{"formula": "K2Sn2S5", "sg": "C2/c", "xc": "PBE+D3", "volume [Å³ per atom]": 26.1}